Computed values

rhombohedral Li2TaNbO6 in No. 146 by GGA-PBEsol → mean atomic volume 10.5 Å^3/atom
rhombohedral CdIn4P4Se in No. 160 by mBEEF (remark: doubtful: it includes the strain energy of another functional's geometry) → heat of formation -0.37 eV per atom
hexagonal Sb2Te in No. 164 by rVV10 → mean atomic volume 33.7 Å^3/atom
La2Sc2Ge2N in I4/mmm by LDA (VWN) → near-Fermi-level density of states (DOS, window half-width ≈ 0.2 eV) 0.866 states/eV per atom
orthorhombic Au3NbSe2Te2 in No. 35 by GGA-PBEsol → heat of formation -0.27 eV per atom
D022 TaAl3 in I4/mmm by DFT-LDA → near-Fermi-level density of states (DOS, window half-width ≈ 0.2 eV) 0.164 states/eV per atom, avg. Fermi velocity v_F 3.356 10⁵ m/s
Na2Ni3Se4 in Fmmm by GGA-PBEsol → Voigt–Reuss–Hill shear modulus 10.81 GPa, modulus of elasticity (Hill average) 29.09 GPa, highest Γ-point phonon frequency of the simulation cell 315.5 cm-1, VRH Poisson's ratio 0.345, longitudinal wave velocity of the polycrystalline aggregate 3.000 km/s, polycrystalline shear wave velocity 1.458 km/s
cubic ScCuZn2 in No. 225 by optB88-vdW (remark: doubtful: it includes the strain energy of another functional's geometry) → heat of formation -0.29 eV per atom
rhombohedral B2PN in No. 160 by r²SCAN → ρ 3.143 g/cm3, average nearest-neighbor distance 1.691 Å, cell length a 2.908 Å, cell length c 14.42 Å, N-site bond length averaged over the 4 nearest neighbours 1.709 Å
monoclinic Au2ZnSnSe3S in No. 8 by GW (G0W0 from HSE06) → calculated VBM–CBM gap 0.70 eV
tetragonal Sr4Ti3O10 in No. 139 by r²SCAN → cell length a 3.905 Å, cell length c 28.14 Å, ρ 5.062 g/cm3, average nearest-neighbor distance 2.107 Å, shortest O nearest-neighbour distance 1.946 Å, longest O–neighbour distance in the first coordination sphere 1.989 Å [measured: a = 3.9, c = 28.1 Å (Ruddlesden-Popper)]
TiNbO4 in I-4m2, +2% uniaxial strain along [001], other dimensions held by r²SCAN → net magnetic moment μ 0.12 μ_B/atom